Simulation summary

| compound | space group | system | functional | result |
|---|---|---|---|---|
| Al₂Te₃ | Imm2, #44 | - | CHGNet 0.3.0 (machine-learned potential) | Voigt–Reuss–Hill shear modulus 6.35 GPa; modulus of elasticity (Hill average) 17.31 GPa; Hill-averaged Poisson ratio 0.363; longitudinal wave speed c_L in a polycrystal 2.601 km/s; speed of sound (shear waves, polycrystal) 1.206 km/s; elastic-constant Debye temperature T_D 125.8 K |
| Mg₂MoO₅ | C2, #5 | - | CHGNet 0.3.0 (machine-learned potential) | Voigt–Reuss–Hill shear modulus 38.21 GPa; modulus of elasticity (Hill average) 98.61 GPa; Hill-averaged Poisson ratio 0.290; longitudinal wave speed c_L in a polycrystal 5.881 km/s; speed of sound (shear waves, polycrystal) 3.196 km/s; elastic-constant Debye temperature T_D 457.9 K |
| Mn3FeCo4 | I4/mmm | - | MEAM (force field) | Voigt–Reuss–Hill shear modulus 61.01 GPa; modulus of elasticity (Hill average) 164.9 GPa; maximum zone-centre vibrational frequency of the computational cell 261.1 cm⁻¹; Hill-averaged Poisson ratio 0.351; longitudinal wave speed c_L in a polycrystal 5.672 km/s; speed of sound (shear waves, polycrystal) 2.714 km/s |
| Ag₂AlHgSc₄ | R3̄m, #166 | on the lattice of Sc4Ag2ZnAl | PET-OMat-S (machine-learned potential) | Voigt–Reuss–Hill shear modulus 34.11 GPa; modulus of elasticity (Hill average) 90.97 GPa; single-crystal elastic constant C11 152.7 GPa; single-crystal elastic constant C12 66.46 GPa; single-crystal elastic constant C13 53.58 GPa; single-crystal elastic constant C33 167.2 GPa |
| Br₄Na₂Sn | Cmmm, #65 | - | WC | Voigt–Reuss–Hill shear modulus 7.44 GPa; modulus of elasticity (Hill average) 18.69 GPa; Hill-averaged Poisson ratio 0.256; longitudinal wave speed c_L in a polycrystal 2.470 km/s; speed of sound (shear waves, polycrystal) 1.415 km/s |
| Rh5Co7 | P3m1 | - | MACE-MPA-0 (machine-learned potential) | Voigt–Reuss–Hill shear modulus 107.7 GPa; modulus of elasticity (Hill average) 278.4 GPa; single-crystal elastic constant C11 397.9 GPa; single-crystal elastic constant C12 158.5 GPa; single-crystal elastic constant C13 129.5 GPa; single-crystal elastic constant C33 385.8 GPa |
| AsCeSb | P4/nmm, #129 | - | PET-OMat-S (machine-learned potential) | Voigt–Reuss–Hill shear modulus 42.39 GPa; modulus of elasticity (Hill average) 106.0 GPa; single-crystal elastic constant C11 133.4 GPa; single-crystal elastic constant C12 68.30 GPa; single-crystal elastic constant C13 36.16 GPa; single-crystal elastic constant C33 103.4 GPa |
| Cu2AuSn | P4/mmm | - | PET-OMat-S (machine-learned potential) | Voigt–Reuss–Hill shear modulus 20.06 GPa; modulus of elasticity (Hill average) 56.56 GPa; Hill-averaged Poisson ratio 0.409; longitudinal wave speed c_L in a polycrystal 3.392 km/s; speed of sound (shear waves, polycrystal) 1.328 km/s; elastic-constant Debye temperature T_D 177.3 K |
| NaAl2S3I | Cm | - | PET-OMat-S (machine-learned potential) | Voigt–Reuss–Hill shear modulus 12.93 GPa; modulus of elasticity (Hill average) 33.13 GPa; Hill-averaged Poisson ratio 0.281; longitudinal wave speed c_L in a polycrystal 4.034 km/s; speed of sound (shear waves, polycrystal) 2.226 km/s; elastic-constant Debye temperature T_D 245.3 K |
| Hf₂N₆W₃Zr | P6̄2m, #189 | - | PET-OMat-S (machine-learned potential) | Voigt–Reuss–Hill shear modulus 185.4 GPa; modulus of elasticity (Hill average) 461.1 GPa; single-crystal elastic constant C11 553.2 GPa; single-crystal elastic constant C12 138.3 GPa; single-crystal elastic constant C13 185.0 GPa; single-crystal elastic constant C33 574.5 GPa |
| InNScTi₂ | P4/mmm, #123 | - | PET-OMat-S (machine-learned potential) | Voigt–Reuss–Hill shear modulus 65.21 GPa; modulus of elasticity (Hill average) 167.4 GPa; single-crystal elastic constant C11 219.2 GPa; single-crystal elastic constant C12 112.2 GPa; single-crystal elastic constant C13 74.21 GPa; single-crystal elastic constant C33 206.2 GPa |
| AsBiCl₂Te₂ | Cm, #8 | - | rVV10 | Voigt–Reuss–Hill shear modulus 14.39 GPa; modulus of elasticity (Hill average) 36.88 GPa; Hill-averaged Poisson ratio 0.282 |